- Fe7Ge [Im-3m], (110) surface: r²SCAN+rVV10 γ_surf 2.52 J m⁻²
- KYO₂ [R3̄m], (101̄7) facet: r²SCAN+rVV10 γ_surf 0.90 J m⁻²
- WCoB [Pnma], (210) facet, ISPIN = 1: r2SCAN γ_surf 3.41 J m⁻²
- Be4As2S [I-4m2], (116) surface: r²SCAN+rVV10 γ_surf 0.78 J m⁻²
- Ti₃MnFe₂N [F4̄3m], (110) facet: r2SCAN γ_surf 2.41 J m⁻²
- CoPd₅Sb₃ [Amm2], (111) facet, ISPIN = 1: r2SCAN γ_surf 0.88 J m⁻²
- CoTe [P4/nmm], (001) surface: r²SCAN+rVV10 γ_surf 0.26 J m⁻²
- AlSi5B23 [P1], (1-10) surface: r²SCAN+rVV10 γ_surf 1.96 J m⁻²
- Ti₃GaB₈ [P6/mmm], (0001) facet: r2SCAN γ_surf 2.71 J m⁻²
- Co₆RhPt [P4/mmm], (112) facet: r2SCAN γ_surf 2.14 J m⁻²
- B4C [Cmc21], (113) surface: r2SCAN (remark: may be polar) γ_surf 3.57 J m⁻²
- Pt₈CrO₄(SO₄)₇ [P4̄], (001) facet, ISPIN = 1: r2SCAN γ_surf 2.00 J m⁻²
- MoMnRu₆ [P6̄m2], (101̄0) facet: r²SCAN+rVV10 γ_surf 3.15 J m⁻²
- chalcopyrite ZnGeSb₂, (100) facet: r²SCAN+D4 γ_surf 0.68 J m⁻²
- K₅SiP₃ [P2₁/c], (010) facet: r2SCAN γ_surf 0.23 J m⁻²
- Sr₂CaSi₂O₇ [P4̄2₁m], (001) facet: r2SCAN γ_surf 0.98 J m⁻²
- Be₁₃C₅N₂ [I4̄m2], (105) facet: r2SCAN γ_surf 1.66 J m⁻²
- CdGa₆GeAs₈ [P4̄2m], (211) facet: r2SCAN γ_surf 0.78 J m⁻²
- V₅Rh₃ [P4̄m2], (001) facet: r2SCAN γ_surf 2.73 J m⁻²
- AcCoNi₄ [P6̄m2], (202̄1) facet: PBEsol γ_surf 1.84 J m⁻²
- Na₂HgO₂ [I4/mmm], (001) facet: r2SCAN γ_surf 0.40 J m⁻²
- vanadium(V) oxide (V₂O₅) [Cmm2], (011) facet: r2SCAN (remark: may be polar) γ_surf 0.50 J m⁻²
- BaCo₂N₂ [I4/mcm], (001) facet: r2SCAN γ_surf 0.79 J m⁻²
- BaCoO₂ [C2], (112̄) facet: r2SCAN (remark: perhaps lowered by a distortion) γ_surf 0.83 J m⁻²
- Ti₂MnC₂H [P4/nmm], (112) facet: r2SCAN γ_surf 1.73 J m⁻²
- NbVS6 [Pm], (100) surface: r²SCAN+rVV10 (remark: may be polar) γ_surf 0.36 J m⁻²
- Nb₂VMn₆ [Cm], (101̄) facet: r2SCAN γ_surf 2.12 J m⁻²
- PtHg [C2/m], (010) surface: r2SCAN γ_surf 0.84 J m⁻²
- VNiSi [Pnma], (001) facet: r2SCAN γ_surf 2.55 J m⁻²
- PtBe₂B₂ [Aea2], (101) facet: r2SCAN (remark: may be polar) γ_surf 1.74 J m⁻²
- ThMn₄C₄ [I4/m], (370) facet: r2SCAN γ_surf 1.66 J m⁻²
- Th₂SbON [I4̄m2], (103) facet: r²SCAN+rVV10 (remark: may be polar) γ_surf 1.18 J m⁻²